rev-vdW-DF2 run on monoclinic PtZr4HfS12 in C2/m finished: E_f = -1.46 eV atom⁻¹
DFT (r2SCAN) run on tetragonal CuPtZr4 in P4/mmm, (110) facet, 7.0 Å thick finished: calculated band-gap energy = 0.00 eV
DFT-PBEsol run on tetragonal Zn4Cu4Hf in I4/mmm, (100) facet, 8.4 Å thick finished: γ_surf = 1.63 J m-2
DFT (r2SCAN) run on tetragonal AuRuTi2 in P4/mmm, (110) facet, 8.6 Å thick finished: work function = 4.36 eV